Calculated properties

Compound & Space group & Theory & Result \\
\hline
Pb2CaSrCl8 & P2/m & r2SCAN+rVV10 & mean Bader basin volume (Sr) 19.1 Å³; mean Bader basin volume (Ca) 13.3 Å³; mean Bader basin volume (Pb) 24.2 Å³; mean Bader basin volume (Cl) 34.9 Å³ \\
Fe2RuSi & F-43m & r2SCAN & mean Bader basin volume (Fe) 10.3 Å³; mean Bader basin volume (Ru) 15.8 Å³; mean Bader basin volume (Si) 11.5 Å³ \\
Al2Ir2Sr & I4/mmm & r2SCAN & mean Bader basin volume (Sr) 16.9 Å³; mean Bader basin volume (Ir) 32.3 Å³; mean Bader basin volume (Al) 6.8 Å³ \\
GaGd3O & Pm-3m & r2SCAN & mean Bader basin volume (Gd) 20.4 Å³; mean Bader basin volume (Ga) 34.8 Å³; mean Bader basin volume (O) 11.5 Å³ \\
AgIr2La2 & Immm & r2SCAN & mean Bader basin volume (La) 21.3 Å³; mean Bader basin volume (Ir) 25.0 Å³; mean Bader basin volume (Ag) 21.4 Å³ \\
SnLi2Se3 & Cc & r2SCAN+rVV10 & mean Bader basin volume (Li) 3.8 Å³; mean Bader basin volume (Sn) 21.2 Å³; mean Bader basin volume (Se) 40.9 Å³ \\
NiScLiGe & F-43m & r2SCAN & mean Bader basin volume (Li) 3.1 Å³; mean Bader basin volume (Sc) 11.1 Å³; mean Bader basin volume (Ni) 17.2 Å³; mean Bader basin volume (Ge) 23.0 Å³ \\
LaB3O6 & P21/c & r2SCAN & mean Bader basin volume (La) 17.9 Å³; mean Bader basin volume (B) 1.1 Å³; mean Bader basin volume (O) 11.6 Å³ \\
Mn6SrO11 & Cmc2_1 & r2SCAN+U & mean Bader basin volume (Sr) 16.3 Å³; mean Bader basin volume (Mn) 7.7 Å³; mean Bader basin volume (O) 11.7 Å³ \\
Ca2ZrPt4Ga3 & P-4m2 & r2SCAN & mean Bader basin volume (Ca) 13.6 Å³; mean Bader basin volume (Zr) 14.8 Å³; mean Bader basin volume (Pt) 26.2 Å³; mean Bader basin volume (Ga) 15.6 Å³ \\
ZrCe2Ba3As6 & C2/m & r2SCAN+rVV10 & mean Bader basin volume (Ba) 28.0 Å³; mean Bader basin volume (Ce) 20.9 Å³; mean Bader basin volume (Zr) 15.6 Å³; mean Bader basin volume (As) 35.1 Å³ \\
CoAl2Se4 & R-3m & r2SCAN+rVV10 & mean Bader basin volume (Co) 11.6 Å³; mean Bader basin volume (Al) 6.5 Å³; mean Bader basin volume (Se) 33.8 Å³ \\
Pd2O2F3 & C2/c & r2SCAN & mean Bader basin volume (Pd) 11.4 Å³; mean Bader basin volume (O) 10.7 Å³; mean Bader basin volume (F) 11.8 Å³ \\
Al2Nb4CN & P-3m1 & r2SCAN & mean Bader basin volume (Nb) 14.9 Å³; mean Bader basin volume (Al) 16.9 Å³; mean Bader basin volume (C) 10.6 Å³; mean Bader basin volume (N) 10.3 Å³ \\
Ru2MnMg & P4/mmm & r2SCAN & mean Bader basin volume (Mg) 5.2 Å³; mean Bader basin volume (Mn) 9.9 Å³; mean Bader basin volume (Ru) 20.7 Å³ \\
Ni3Nb3C & Fd-3m & r2SCAN & mean Bader basin volume (Nb) 13.4 Å³; mean Bader basin volume (Ni) 13.1 Å³; mean Bader basin volume (C) 10.8 Å³ \\